Simulation summary

Task: estimate the r2SCAN on r2SCAN+rVV10 geometries result for a free-standing (-111) film of 6 cation layers cut from monoclinic (P21/c) ZrO2 (bare, doped with 1 Hf for Zr per 44 Å² cell, dopants in the outermost cation layer) (remark: not checked against measurements).
Answer: solution energy (taking up monoclinic HfO2 and giving off monoclinic ZrO2) 0.073 eV per Hf and E_vac offset change vs. undoped film (dopant-side face − far face) 0.05 eV